Simulation summary

We ran optB88-vdW on MoIrNi (space group P21/m) (-1.5% biaxial strain in the (001) plane) and found that its density of states N(E) averaged over approximately E_F ± 0.2 eV is 0.739 states/eV per atom.
When MnPt4Li3 (space group #47) is calculated with PBEsol, the density of states N(E) averaged over approximately E_F ± 0.2 eV is 0.499 states/eV per atom, the degree of spin polarisation around E_F is 16.25 %, the arithmetic mean of the Voigt and Reuss shear moduli is 54.80 GPa, the Hill-averaged Young's modulus is 143.5 GPa, the maximum local spin moment is 3.650 μ_B and the Hill-averaged Poisson ratio is 0.310.
When Na3ReH6 (space group #225) is calculated with SCAN+rVV10, the density of states N(E) averaged over approximately E_F ± 0.2 eV is 0.396 states/eV per atom, the degree of spin polarisation around E_F is -100 % and the maximum local spin moment is 1.874 μ_B.
We ran revTPSS on TaRh2 (space group #65) and found that its density of states N(E) averaged over approximately E_F ± 0.2 eV is 0.503 states/eV per atom.
We ran PBEsol on U4Ir4TlIn (space group P4/m) (+0.75% biaxial strain in the (001) plane) and found that its density of states N(E) averaged over approximately E_F ± 0.2 eV is 1.993 states/eV per atom, its degree of spin polarisation around E_F is 42.17 %, its maximum local spin moment is 0.632 μ_B, its E_strain is 1.142 meV/atom and its mean biaxial stress (tension positive) is 1.277 GPa.
When ScTaAu8 (space group #83) is calculated with r2SCAN+SOC, the density of states N(E) averaged over approximately E_F ± 0.2 eV is 0.311 states/eV per atom.
When Cr3Rh4 (space group #139) (+3% biaxial strain in the (001) plane) is calculated with r2SCAN, the density of states N(E) averaged over approximately E_F ± 0.2 eV is 1.141 states/eV per atom and the mean biaxial stress (tension positive) is 10.50 GPa.
We ran PBEsol on Zr6AgSn (space group #200) and found that its density of states N(E) averaged over approximately E_F ± 0.2 eV is 0.653 states/eV per atom, its arithmetic mean of the Voigt and Reuss shear moduli is 58.98 GPa, its Hill-averaged Young's modulus is 150.6 GPa, its elastic stiffness c11 is 220.2 GPa, its elastic stiffness c12 is 58.65 GPa and its elastic stiffness c44 is 47.69 GPa.
We ran r2SCAN+rVV10 on Nb2WRe5 (space group #44) and found that its density of states N(E) averaged over approximately E_F ± 0.2 eV is 0.788 states/eV per atom.
When TiNb2NiCu6 (space group #99) is calculated with r2SCAN, the density of states N(E) averaged over approximately E_F ± 0.2 eV is 0.759 states/eV per atom.
When PtPd2Zn6 (space group #12) (-0.75% biaxial strain in the (001) plane) is calculated with PBEsol, the density of states N(E) averaged over approximately E_F ± 0.2 eV is 0.258 states/eV per atom, the E_strain is 0.533 meV/atom and the mean biaxial stress (tension positive) is -0.652 GPa.
We ran r2SCAN on Zr2Pt3Pd3 (space group #47) and found that its density of states N(E) averaged over approximately E_F ± 0.2 eV is 0.173 states/eV per atom.
When Hf6C3N (space group #5) is calculated with PBEsol, the density of states N(E) averaged over approximately E_F ± 0.2 eV is 0.410 states/eV per atom.
We ran LDA+U on GdPdSn (space group #189) and found that its density of states N(E) averaged over approximately E_F ± 0.2 eV is 0.331 states/eV per atom, its degree of spin polarisation around E_F is 3.34 % and its maximum local spin moment is 6.927 μ_B.
We ran PBEsol on Cs2RbAuF6 (space group #225) (remark: doubtful: a missing or small moment may come from starting with too little spin, or none) and found that its density of states N(E) averaged over approximately E_F ± 0.2 eV is 0.985 states/eV per atom.
We ran HSE06 on NbGe2 (niobium digermanide) (space group #139) and found that its density of states N(E) averaged over approximately E_F ± 0.2 eV is 0.252 states/eV per atom and its mean magnitude of the group velocity on the Fermi surface is 8.433 10⁵ m/s.
We ran LDA on Ni4SiGe3 (space group #6) (-1.5% biaxial strain in the (010) plane) and found that its density of states N(E) averaged over approximately E_F ± 0.2 eV is 0.256 states/eV per atom and its mean biaxial stress (tension positive) is -2.561 GPa.
When CrFe2Ru (space group #139) is calculated with PBEsol (remark: doubtful), the density of states N(E) averaged over approximately E_F ± 0.2 eV is 1.074 states/eV per atom, the mean magnitude of the group velocity on the Fermi surface is 3.464 10⁵ m/s, the degree of spin polarisation around E_F is -40.71 % and the maximum local spin moment is 1.095 μ_B.
We ran r2SCAN-L on Ru2Al3 (space group I4/mmm) (+1.5% uniaxial strain along [100]) (remark: doubtful: the average over energy may be far from the value at the Fermi level itself, and can even change the other way) and found that its density of states N(E) averaged over approximately E_F ± 0.2 eV is 0.249 states/eV per atom.
When Ta2NbN3 (space group #174) (+1.5% biaxial strain in the (0001) plane) is calculated with PBEsol, the density of states N(E) averaged over approximately E_F ± 0.2 eV is 0.114 states/eV per atom, the E_strain is 10.10 meV/atom and the mean biaxial stress (tension positive) is 9.701 GPa.
We ran PBEsol on CsNaCd2Sb2 (space group #164) (-3% uniaxial strain along [1-100]) and found that its density of states N(E) averaged over approximately E_F ± 0.2 eV is 0.048 states/eV per atom, its E_strain is 4.780 meV/atom and its uniaxial stress (tension positive) is -1.597 GPa.
We ran PBEsol on RuRh (space group #164) (+1% uniaxial strain along [11-20]) and found that its density of states N(E) averaged over approximately E_F ± 0.2 eV is 1.169 states/eV per atom, its E_strain is 1.759 meV/atom and its uniaxial stress (tension positive) is 4.368 GPa.
We ran r2SCAN+SOC on LaLi5 (space group #216) and found that its density of states N(E) averaged over approximately E_F ± 0.2 eV is 0.566 states/eV per atom.
When Pd2CuSn (space group #225) is calculated with LDA, the density of states N(E) averaged over approximately E_F ± 0.2 eV is 0.372 states/eV per atom and the mean magnitude of the group velocity on the Fermi surface is 9.372 10⁵ m/s.
When Zr6OsNi (space group #139) is calculated with optPBE-vdW, the density of states N(E) averaged over approximately E_F ± 0.2 eV is 1.000 states/eV per atom.
When IrPd3 (space group Pm-3m) is calculated with SOGGA (remark: doubtful), the density of states N(E) averaged over approximately E_F ± 0.2 eV is 1.350 states/eV per atom and the mean magnitude of the group velocity on the Fermi surface is 3.290 10⁵ m/s.
When CdGa2SiO6 (space group #187) is calculated with rev-vdW-DF2, the density of states N(E) averaged over approximately E_F ± 0.2 eV is 0.069 states/eV per atom.
When Ru2RhAl4 (space group #166) is calculated with r2SCAN, the density of states N(E) averaged over approximately E_F ± 0.2 eV is 0.386 states/eV per atom.
We ran PBEsol on W3Cu2Al4 (space group #12) (on the lattice of Ti3Cu2Al4) and found that its density of states N(E) averaged over approximately E_F ± 0.2 eV is 0.733 states/eV per atom.
We ran LDA on Ge2S2SeTe (space group Pm) and found that its density of states N(E) averaged over approximately E_F ± 0.2 eV is 0.282 states/eV per atom.
We ran PBEsol on IrMn3Ag2 (space group Pm) and found that its density of states N(E) averaged over approximately E_F ± 0.2 eV is 0.718 states/eV per atom, its degree of spin polarisation around E_F is -8.54 % and its maximum local spin moment is 3.651 μ_B.
We ran r2SCAN on MnFe3Ga4 (space group #123) and found that its density of states N(E) averaged over approximately E_F ± 0.2 eV is 0.869 states/eV per atom, its degree of spin polarisation around E_F is -54.55 % and its maximum local spin moment is 2.954 μ_B.